{"compound": "Zr2Te", "space_group": "Cmcm", "method": "r²SCAN", "longest distance from Zr to its first shell of neighbours [Å]": 3.220}